Computed values

* PbCaLi (P-6m2, hexagonal), r2SCAN-relaxed structure: PBEsol specific Sharvin conductance, (0001) plane 0.199 ×10¹⁵ S/m², specific Sharvin conductance, (10-10) plane 0.213 ×10¹⁵ S/m², specific Sharvin conductance, (11-20) plane 0.219 ×10¹⁵ S/m², specific Sharvin conductance, (10-11) plane 0.216 ×10¹⁵ S/m²
* isolated slab with 8 metal-atom layers built from bulk ferroelectric Pca21 HfO2 in the (110) orientation, c-axis polarization, 2 H2O added to each side of the slab, in-plane cell area 36 Å²: r2SCAN+rVV10 (remark: not checked against measurements) mean d(M–OH) for surface OH bonded to 3 cations 2.25 Å, avg. OH Bader charge (at the surface, bound to 3 cations) -0.68 e
* gaseous Hf(OMe)4(CO)⁻, doublet, anion of: carbonyltetramethoxohafnium: ωB97X-D3(BJ) shortest Hf–O bond length (central atom to ligand) 1.994 Å, max. central atom-ligand distance d(Hf-O) 2.018 Å, central atom–ligand distance d(Hf–C) 2.280 Å, smallest carbon–hafnium–oxygen angle 81 °, largest C–Hf–O bond angle 125 °, O-Hf-O bond angle (min.) 92 °
* titanium(III) nitride (Fm-3m, cubic), isolated [100] nanowire with a diameter of 0.83 nm, made, 24 atoms/cell, cell formula Ti12N12: RPBE on rescaled r2SCAN geometries (remark: not checked against measurements) formation energy per atom relative to the parent bulk crystal at 0 K 0.397 eV/atom, effective surface energy γ_eff at 0 K (excess energy per nominal area) 1.36 J/m2
* neutral F atom interacting with a neutral Cr atom in vacuum, lowest-energy state found, with respect to the isolated atoms: scalar-relativistic r2SCAN (remark: not checked against measurements) interaction energy ΔE_int at 0.125 Å 10606.8 eV, interaction energy ΔE_int at 0.15 Å 7709.5 eV, interaction energy ΔE_int at 0.2 Å 4407.1 eV, interaction energy ΔE_int at 0.25 Å 2732.4 eV, interaction energy ΔE_int at 0.3 Å 1816.9 eV, interaction energy ΔE_int at 0.35 Å 1275.2 eV
* OSG (SiCOH) with one methyl group per Si atom (modeled as Si22C22O33H66), reaction Si-CH3 + HCl → Si-Cl + CH4 of one molecule with one Si-CH3 bond, lowest identified by screening such bonds: r2SCAN on r2SCAN+rVV10 geometries (remark: the same calculation in r2SCAN+rVV10 missed its lab check on reaction energies; the glass is a bond-switching model) energy of reaction (referenced to the free gas and pristine glass, with the byproduct desorbed to the gas phase, negative when favorable) -1.25 eV
* hydrogenated amorphous silicon carbonitride (SiCN:H) with 39% H (modelled as Si36N22C28H54), reaction Si-H + H2 → Si-H + H2 of one molecule with one Si-H bond, at one 1.5 Å bond picked as typical, with the attacked Si bonded to 1 H, 1 N and 2 C, and the leaving H to 1 Si, at the transition state: r2SCAN+rVV10 (remark: the glass is a bond-switching model; other bonds change too) imaginary vibrational frequency with the remaining glass atoms frozen 1340 1/cm, Si–H distance (attacked atom to leaving atom) 1.81 Å, r(Si_attacked–H_mol) for the molecule's attacking atom 1.75 Å, distance of the transferred hydrogen from the incoming molecule's attacking hydrogen 1.09 Å, H(leaving)–H(transferred) distance 1.02 Å
* non-crystalline Si4O5N2, reaction Si-N + NH3 → Si-NH2 + H-N of one molecule with one Si-N bond, cleavage of one 1.81 Å bond selected for a low-lying TS, attacked Si coordinated to 2 O and 2 N, departing N to 3 Si at 86° and 150° relative to the cleaved bond: PBE0-D3(BJ) on r2SCAN+rVV10 geometries (remark: barely checked against measurements; a learned potential made the glass; other bonds change too; probably about 0.2 eV too low, to judge by coupled cluster on molecules; includes the molecule's move from another atom, where it may react more easily) transition-state energy above the molecule's lowest state beside the bond 1.06 eV